Calculated properties

Formula & Space group & Theory & Mixing enthalpy with respect to C2/m Al2Te5 and C2/m Ga2Te5 [meV/atom] \\
\hline
AlGaTe5 & P1, no. 1 & HSE06+D3 & 0.405 \\